Simulation summary

PET-MAD-S 1.6 (machine-learned potential) run on PtSeS (space group Pm), Pm atomic arrangement with 46% mixed pairs (remark: doubtful: it includes the strain energy of another functional's geometry) finished: energy relative to the P2/m order with 67% unlike pairs = 3.745 meV/atom